crystal  case  theory  remark  log₁₀ of the net reaction rate per surface site (s⁻¹) at 150 °C, side reactions ignored  log₁₀ of the net reaction rate per surface site (s⁻¹) at 250 °C, side reactions ignored  log₁₀ of the net reaction rate per surface site (s⁻¹) at 350 °C, side reactions ignored
clean (110) surface of tungsten  reaction HfCp(NMe2)3 → C11H22HfN3* + H* (by C-H scission; HfCp(NMe2)3 = (cyclopentadienyl)tris(dimethylamido)hafnium) at a full inhibitor layer of (dimethylamino)trimethylsilane (bound by SiMe3(NMe2) → SiC5H14N* + ½ H2; 2.0 per nm²), less one molecule per cell,, in-plane cell area 1.48 nm², pressure of the gas 10 Pa  transition-state theory on optB88-vdW//r2SCAN+rVV10  not checked against measurements; an unconfirmed saddle; with estimated vibrations  2.1  3.2  1.6